DFT results

When one H2 molecule in glassy La2Si2O7 (at one cell's lowest site, centred 2.59 Å from the nearest atom of the undisturbed glass, closest contact H to O 2.36 Å) is calculated with PBE0-D3(BJ) on r²SCAN+rVV10 geometries (remark: not checked against measurements; a learned potential made the glass), the E(host + dissolved gas) − E(host) − E(free gas) is -0.10 eV.

When NiI adsorbed on the Al-terminated Ni2Al3(10-11) surface is calculated with rev-vdW-DF2 (remark: this method missed its lab check), the formation energy E_f with respect to solid nickel and gaseous HI and H2 is -2.54 eV.

We ran HSE06 on r²SCAN geometries on a Ga atom (with a share of the trapped electrons; neighbours O at 1.87, 1.90 and 1.94 Å; nearest metal Ga at 2.44 Å; 1.76 Å from the defect) at an O vacancy (charge 0; the missing O was bonded to 1 In and 2 Ga; nearest metals Ga at 1.7 Å, Ga at 1.8 Å, In at 2.6 Å, In at 3.2 Å and Zn at 3.5 Å) in amorphous In-Ga-Zn oxide (In:Ga:Zn = 2:3:1) (remark: such values missed their lab check; a learned potential made the glass) and found that its ⁷¹Ga NMR quadrupolar coupling parameter C_Q is -24.5 MHz and its quadrupole asymmetry parameter η is 0.77.

We ran RPBE-D3(0) on r²SCAN+rVV10 geometries on one F atom on free-standing monolayer h-BN with a Stone-Wales defect (the relaxed defect's two sides differ, and one is called the upper, at its deepest site) (remark: bonds of the sheet break open; new bonds form within the sheet; the atom heals the defect) and found that its total magnetization is 1 μ_B.

We ran harmonic transition-state theory on rev-vdW-DF2 on the reaction Rh(CH2CHCH2)2* + O* → Rh(CH2CHCH2)* + CH2CH(CH2)O* on Rh(100) (remark: this method missed its lab check on barriers; only an estimate, as no saddle converged) and found that its 200 °C forward rate constant per site at unit coverages, log10(k/s⁻¹) is -0.7, its 300 °C forward rate constant per site at unit coverages, log10(k/s⁻¹) is 1.6, its 400 °C forward rate constant per site at unit coverages, log10(k/s⁻¹) is 3.1 and its log10 of the reverse rate constant in s⁻¹ at 300 °C, per site at unit coverages is 8.1.

We ran r²SCAN+rVV10 on the reaction Si-O + CH3OH → Si-OCH3 + H-O of one molecule with one Si-O bond in amorphous SiOCN containing 11 atomic percent hydrogen (modeled as Si40O40N18C10H14) (at one 1.64 Å bond picked as typical, with the attacked Si bonded to 2 O and 2 C, and the leaving O to 2 Si at an angle of 120° to the bond) (remark: the glass is a bond-switching model) and found that its ZPE correction to the energy of the reactant complex (relative to the isolated molecule and pristine glass) is 0.05 eV.

When the reaction MoO2Cl2 → MoO2Cl* + Cl* (dissociative adsorption) on Mo(110), with half a layer of O in threefold hollows (2×1) (1.12 nm² cell) is calculated with rev-vdW-DF2//r²SCAN+rVV10 (remark: not checked against measurements), the energy change from the separated reactants to the product, at the best site located is -2.41 eV.

When phosphorus at the nitrogen position complexed with the nitrogen vacancy in wurtzite GaN (No. 186) (net spin 1 μB at charge +2 and 0 μB at charge +1) is calculated with HISS + one-dimensional multiphonon theory with HSE06 coupling (remark: one charge is never the lowest (negative U); such values missed their lab check badly, and real capture can be far faster), the hole capture cross-section σ_p at 300 K via direct multiphonon emission, defect charge q = +1 before capture is 7.4e-17 cm².

When copper at the zinc position complexed with nitrogen at the oxygen position in B4 ZnO (charge -1, spin 1/2, about C3v symmetry, nucleus: N with 1 Cu at 1.87 Å and 3 Zn at 1.92 Å, part of the defect, 1.87 Å from the atom with the most spin) is calculated with DD-PBE0 on HSE06 geometries, the ¹⁴N isotropic hyperfine coupling constant is 19.7 MHz, the ¹⁴N anisotropic hyperfine constant b (A∥ = a + 2b) is 9.23 MHz, the e²Qq/h (¹⁴N) is 1.27 MHz and the net unpaired spin inside the atomic Voronoi polyhedron is 0.191 electrons.

When interstitial chromium in luzonite Ga0.75Al0.25As (an ordered alloy) is calculated with HSE06 (remark: a lower state may be missing; less sure for a partly filled d or f shell; a charge may not be stable; this method missed its lab check), the (2+/+) thermodynamic transition level above the valence band edge is 0.02 eV and the (2+/+) thermodynamic transition level below the conduction band edge is 1.66 eV.

When osmium at the tin position in rutile SnO2 (No. 136) (charge +3, spin 1/2, about D2h symmetry, nucleus: Sn with 6 O at 2.03 to 2.23 Å, 3.8 Å from the atom with the most spin, mean of 4 alike) is calculated with r²SCAN on HSE06 geometries, the net unpaired spin inside the atomic Voronoi polyhedron is 0.002 electrons.

We ran PBEsol ΔSCF on r²SCAN+rVV10 geometries on a C atom (bonded to N and 3 C; C-N 1.44 Å, C-C 1.54 Å) of intact adsorbed W(NtBu)2(NMe2)2 on bare TiSi2 (001) substrate (C54 phase) (coverage 0.64 per nm²) (remark: not checked against measurements; the thin slab distorts; the surface is metastable, as it has a lower form; partly dissociated, with a bond stretched by over 18%; a bond of the surface opens) and found that its core-level C 1s binding-energy shift (relative to C bonded to N and 3 C in gaseous W(NtBu)2(NMe2)2, after adding the adsorbate-free surface's work function) is -0.94 eV.